DFT results

Calculations on the (101) surface of tetragonal BaFe2As2 (space group I4/mmm) (top layer a half-occupied layer of Ba, then Fe) with r²SCAN yield a vertical relaxation of surface barium (negative towards the centre of the slab) of -0.25 angstrom.
Calculations on the (0001) surface of CaRu2O6 (space group P-31m) (ending in half a plane of Ca over 3 O) with r²SCAN yield a vertical relaxation of surface calcium (negative towards the centre of the slab) of -1.34 angstrom.
With r²SCAN, we obtain for the (001) surface of tetragonal Sr2MgGe2O7 (space group P-42_1m) (top layer 2 Sr, then 2 O) a vertical relaxation of surface strontium (negative towards the centre of the slab) of -0.43 angstrom.
Calculations on the (001) surface of monoclinic Sc3AsTe (space group P2_1/m) (top layer Sc, then Te) with r²SCAN yield a vertical relaxation of surface scandium (negative towards the centre of the slab) of -0.25 angstrom.
Calculations on the (0001) surface of trigonal Pt2ZnAl2 (space group P-3m1) (top layer Al, then Pt) with r²SCAN yield a vertical relaxation of surface aluminum (negative towards the centre of the slab) of -0.13 angstrom.
With r2SCAN+rVV10, we obtain for the (11-1) surface of triclinic C12H8Hg2I4N6 (space group P-1) (top layer H (out of CH3), then CH2 (out of CH3) and 2 C) a vertical relaxation of surface hydrogen (negative towards the centre of the slab) of 0.02 angstrom.
With r²SCAN, we obtain for the (011) surface of orthorhombic La2Sc2O5 (space group Imma) (top layer a half-occupied layer of Sc, then O) a vertical relaxation of surface scandium (negative towards the centre of the slab) of -0.26 angstrom.
Calculations on the (0001) surface of rhombohedral SrSn3 (space group R-3m) (top layer Sr, then 3 Sn) with r²SCAN yield a vertical relaxation of surface strontium (negative towards the centre of the slab) of -0.09 angstrom.
Calculations on the (110) surface of monoclinic VB2O4 (space group C2/c) (top layer O, then B) with r2SCAN+U yield a vertical relaxation of surface oxygen (negative towards the centre of the slab) of -0.04 angstrom.
With r2SCAN+rVV10, we obtain for the (01-18) surface of SnSe2 (space group R-3m) (ending in Se (out of SnSe2) over SnSe (out of SnSe2) and SnSe2) a vertical relaxation of surface selenium (negative towards the centre of the slab) of -0.36 angstrom.
With r2SCAN+U, we obtain for the (100) surface of FeIn3Ti2O10 (space group P21) (ending in O over O and 2 O) a vertical relaxation of surface oxygen (negative towards the centre of the slab) of 0.06 angstrom.
With r²SCAN, we obtain for the (010) surface of gamma-Li3PS4 (top layer Li2S2, then PS) a vertical relaxation of surface lithium (negative towards the centre of the slab) of -0.33 angstrom and a vertical relaxation of surface sulfur (negative towards the centre of the slab) of 0.09 angstrom.
Calculations on the (001) surface of tetragonal YbPb (space group P4/mmm) (top layer a half-occupied layer of Yb, then Pb) with r²SCAN yield a vertical relaxation of surface ytterbium (negative towards the centre of the slab) of -0.49 angstrom.
With r2SCAN+rVV10, we obtain for the (1-11) surface of C3H9AsN6O4 (space group P-1) (ending in H over O) a vertical relaxation of surface hydrogen (negative towards the centre of the slab) of 0.07 angstrom.
Calculations on the (0001) surface of trigonal Ba3Ta2VO9 (space group P-3m1) (top layer a half-occupied layer of V, then Ba) with r2SCAN+U yield a vertical relaxation of surface vanadium (negative towards the centre of the slab) of -0.41 angstrom.
Calculations on the (010) surface of orthorhombic LiGaO2 (space group Pna2_1) (top layer LiGaO2, then LiGaO2) with r²SCAN yield a vertical relaxation of surface oxygen (negative towards the centre of the slab) of -0.05 angstrom, a vertical relaxation of surface lithium (negative towards the centre of the slab) of -0.02 angstrom and a vertical relaxation of surface gallium (negative towards the centre of the slab) of -0.33 angstrom.